First-principles data

Mg2RhIn (P63/mmc, no. 194)
functional: DFT (r2SCAN)
interband ε2 (0.5 eV): 61
interband ε2 (0.75 eV): 28
interband ε2 (1 eV): 18
interband ε2 (1.25 eV): 13
interband ε2 (1.5 eV): 10
interband ε2 (2 eV): 13

SrAg2AlSe4 (I222, no. 23)
functional: r²SCAN+rVV10
interband ε2 (3 eV): 3.8
interband ε2 (5 eV): 7.0

AuBi2Te (R-3m, no. 166)
functional: r²SCAN+rVV10
interband ε2 (0.5 eV): 92
interband ε2 (0.75 eV): 41
interband ε2 (1 eV): 39
interband ε2 (1.25 eV): 24
interband ε2 (1.5 eV): 28
interband ε2 (2 eV): 13

Sc4PtAl3 (P4/mmm, no. 123)
functional: DFT (r2SCAN)
interband ε2 (0.5 eV): 24
interband ε2 (0.75 eV): 31
interband ε2 (1 eV): 24
interband ε2 (1.25 eV): 27
interband ε2 (1.5 eV): 33
interband ε2 (2 eV): 25

Sr2Mg4Zn3Al (P-4m2, no. 115)
functional: DFT (r2SCAN)
interband ε2 (0.5 eV): 59
interband ε2 (0.75 eV): 40
interband ε2 (1 eV): 28
interband ε2 (1.25 eV): 22
interband ε2 (1.5 eV): 12
interband ε2 (2 eV): 7.4

Y2ScIn2 (P4/mbm, no. 127)
functional: DFT (r2SCAN)
interband ε2 (3 eV): 7.6
interband ε2 (5 eV): 11

Ca4LaPd5 (P4/mmm, no. 123)
functional: DFT (r2SCAN)
interband ε2 (0.5 eV): 30
interband ε2 (0.75 eV): 41
interband ε2 (1 eV): 47
interband ε2 (1.25 eV): 34
interband ε2 (1.5 eV): 22
interband ε2 (2 eV): 10

Y4CuIn (P21/m, no. 11)
functional: DFT (r2SCAN)
interband ε2 (0.5 eV): 55
interband ε2 (0.75 eV): 40
interband ε2 (1 eV): 36
interband ε2 (1.25 eV): 27
interband ε2 (1.5 eV): 24
interband ε2 (2 eV): 17

Th11Ru12C18 (I-43m, no. 217)
functional: DFT (r2SCAN)
interband ε2 (0.5 eV): 59
interband ε2 (0.75 eV): 42
interband ε2 (1 eV): 31
interband ε2 (1.25 eV): 23
interband ε2 (1.5 eV): 23
interband ε2 (2 eV): 20

BaMg5Al2 (Immm)
functional: DFT (r2SCAN)
interband ε2 (3 eV): 11
interband ε2 (5 eV): 1.9

Ba3Pt7Au2 (R-3m, no. 166)
functional: DFT (r2SCAN)
interband ε2 (0.5 eV): 34
interband ε2 (0.75 eV): 19
interband ε2 (1 eV): 22
interband ε2 (1.25 eV): 23
interband ε2 (1.5 eV): 31
interband ε2 (2 eV): 24

MoCo2Pt (I-4m2, no. 119)
functional: DFT (r2SCAN)
interband ε2 (3 eV): 32
interband ε2 (5 eV): 7.3